Computed values

SnCdAg2S3Se (space group Cm) | r2SCAN | V/N 25.3 Å³ per atom
Pb3S2Br2 (space group C2/m) | HSE06 | V/N 33.9 Å³ per atom
K4Li2AlGaP4 (space group I222) | PBEsol | V/N 22.6 Å³ per atom
Hg5S2Se3 (space group Cm) | Stillinger-Weber (force field) | V/N 26.9 Å³ per atom